crystal, functional, remark, result
amorphous Al50Si34B16 oxide, r2SCAN with HSE06's shift, a learned potential made the glass, calculated optical gap E_opt from Tauc extrapolation 6.38 eV; refractive index at 633 nm 1.563
amorphous La0.88Ti0.12O1.56, r2SCAN with HSE06's shift, a learned potential made the glass, calculated optical gap E_opt from Tauc extrapolation 4.66 eV; refractive index at 633 nm 2.103
"amorphous HfZrOxNy (Hf:Zr = 82:18, O:N = 82:18)", r2SCAN+rVV10, a learned potential made the glass, density 8.816 g/cm^3; Young's modulus of elasticity 146 GPa; mean coordination of the cations 6.18; mean bond distance 2.123 Å; energy of formation from the elements -3.30 eV per atom
amorphous Si57B36Al7 oxynitride with 23% N, r2SCAN+rVV10, a learned potential made the glass, density 2.359 g/cm^3; Young's modulus of elasticity 89.1 GPa; mean coordination of the cations 3.65; mean bond distance 1.589 Å; energy of formation from the elements -2.34 eV per atom
amorphous Ga15Se85, r2SCAN+rVV10, a learned potential made the glass, density 4.398 g/cm^3; Young's modulus of elasticity 17.4 GPa; average coordination number 2.42; mean bond distance 2.394 Å; energy of formation from the elements -0.153 eV per atom
a-ZrSiP (atomic ratio Zr:Si:P = 74:12:14), r2SCAN, a learned potential made the glass, density 6.095 g/cm^3; average coordination number 11.7; mean bond distance 3.082 Å; energy of formation from the elements -0.594 eV per atom
amorphous Hf0.88Ti0.12O2, r2SCAN, a learned potential made the glass, low-frequency dielectric constant 21.4
amorphous Ge0.14Si0.17Sb0.25Te0.092Se0.348, r2SCAN+D3, a learned potential made the glass, form. energy -0.0951 eV per atom
amorphous Hf0.31Al0.3Si0.21Y0.18O1.76, r2SCAN, a learned potential made the glass, low-frequency dielectric constant 12.1
amorphous Al80B20 oxide, r2SCAN, a learned potential made the glass, low-frequency dielectric constant 7.64
amorphous Co0.81Zr0.11P0.08, r2SCAN, a learned potential made the glass, density 8.229 g/cm^3; average coordination number 12.3; mean bond distance 2.577 Å; energy of formation from the elements -0.0940 eV per atom
amorphous As0.37Te0.4Se0.23, r2SCAN+rVV10, a learned potential made the glass, density 5.089 g/cm^3; Young's modulus of elasticity 17.5 GPa; average coordination number 2.42; mean bond distance 2.583 Å; energy of formation from the elements 0.0604 eV per atom